DFT results

a regular Si–Si bond with an extra O near the interface of SiO₂ on Si₀.₅Ge₀.₅(001) strained to the silicon lattice (1.6 Å into the Si0.5Ge0.5 from interface 1) was studied in r²SCAN (remark: one site in one model; not checked against measurements), where its ΔE(passivation) with O₂ molecules as the source or sink of atoms, for εF at midgap in Si₀.₅Ge₀.₅ (negative values exothermic) equals -4.52 eV and its passivation reaction energy (negative if exothermic) from H2O, releasing H2 (Fermi level at mid-gap of Si0.5Ge0.5) equals -2.03 eV.